Calculated properties

According to DFT (r2SCAN), the Sr-Zr pair (Sr_La–Zr_La) in hexagonal La2O3 (P-3m1, trigonal) (charge 0) (remark: such values missed their lab check) has an initial-state O 1s binding-energy shift from the perfect crystal (one atom 4.1 Å from the defect's centre) of 0.21 eV, an initial-state O 1s binding-energy shift from the perfect crystal (one atom 4.7 Å from the defect's centre) of -0.06 eV and an initial-state O 1s binding-energy shift from the perfect crystal (one atom 5.2 Å from the defect's centre) of 0.09 eV.
At the DFT (r2SCAN) level, the La-Nb pair (La_Zr–Nb_Zr) in monoclinic O2Zr (P2_1/c, monoclinic) (charge 0) (remark: such values missed their lab check) shows an initial-state O 1s binding-energy shift from the perfect crystal (one atom 4.2 Å from the defect's centre) of -0.22 eV and an initial-state O 1s binding-energy shift from the perfect crystal (one atom 4.3 Å from the defect's centre) of -0.12 eV.
At the DFT (r2SCAN) level, the Al-Hf pair (Al_Y–Hf_Y) in cubic O3Y2 (charge +1, on the Y site with 6 O at 2.25 to 2.33 Å and the Y site with 6 O at 2.28 Å) (remark: such values missed their lab check) shows an initial-state O 1s binding-energy shift from the perfect crystal (one atom 3.6 Å from the defect's centre) of 0.44 eV, an initial-state O 1s binding-energy shift from the perfect crystal (one atom 3.9 Å from the defect's centre) of 0.31 eV and an initial-state O 1s binding-energy shift from the perfect crystal (one atom 4.0 Å from the defect's centre) of 0.31 eV.
At the DFT (r2SCAN) level, the Sn-Sn pair (Sn_Hf–Sn_Hf) in baddeleyite-type HfO2 (charge -2) (remark: such values missed their lab check) shows an initial-state O 1s binding-energy shift from the perfect crystal (one atom 3.2 Å from the defect's centre, the 3rd highest in value of 3 sorts there) of -0.99 eV, an initial-state O 1s binding-energy shift from the perfect crystal (one atom 3.2 Å from the defect's centre, the 2nd highest in value of 3 sorts there) of -0.64 eV, an initial-state O 1s binding-energy shift from the perfect crystal (one atom 3.2 Å from the defect's centre, the highest in value of 3 sorts there) of -0.54 eV, an initial-state O 1s binding-energy shift from the perfect crystal (one atom 3.5 Å from the defect's centre) of -0.01 eV, an initial-state O 1s binding-energy shift from the perfect crystal (one atom 3.9 Å from the defect's centre) of 0.02 eV and an initial-state O 1s binding-energy shift from the perfect crystal (one atom 4.1 Å from the defect's centre) of -0.82 eV.
At the DFT (r2SCAN) level, the Cl-Y pair (Cl_O–Y_Al) in alpha-Al2O3 (charge +1) (remark: such values missed their lab check) shows an initial-state O 1s binding-energy shift from the perfect crystal (one atom 2.1 Å from the defect's centre) of 0.17 eV, an initial-state O 1s binding-energy shift from the perfect crystal (one atom 2.2 Å from the defect's centre, the lower in value of 2 sorts there) of 0.08 eV, an initial-state O 1s binding-energy shift from the perfect crystal (one atom 2.2 Å from the defect's centre, the higher in value of 2 sorts there) of 0.16 eV, an initial-state O 1s binding-energy shift from the perfect crystal (one atom 2.3 Å from the defect's centre) of 0.08 eV, an initial-state O 1s binding-energy shift from the perfect crystal (one atom 2.7 Å from the defect's centre) of 0.47 eV and an initial-state O 1s binding-energy shift from the perfect crystal (one atom 3.1 Å from the defect's centre) of 0.06 eV.
According to DFT (r2SCAN), the Ta-vacancy pair (Ta_Hf–V_Zr) in HfO4Zr (Pc, monoclinic) (polar orthorhombic phase, Hf and Zr in alternate (001) planes, charge -1) (remark: such values missed their lab check) has an initial-state O 1s binding-energy shift from the perfect crystal (one atom 1.4 Å from the defect's centre) of -0.29 eV, an initial-state O 1s binding-energy shift from the perfect crystal (one atom 1.5 Å from the defect's centre) of -0.26 eV, an initial-state O 1s binding-energy shift from the perfect crystal (one atom 2.5 Å from the defect's centre) of 1.89 eV, an initial-state O 1s binding-energy shift from the perfect crystal (one atom 2.6 Å from the defect's centre) of 0.29 eV, an initial-state O 1s binding-energy shift from the perfect crystal (one atom 2.8 Å from the defect's centre, the lower in value of 2 sorts there) of -0.92 eV and an initial-state O 1s binding-energy shift from the perfect crystal (one atom 2.8 Å from the defect's centre, the higher in value of 2 sorts there) of 1.10 eV.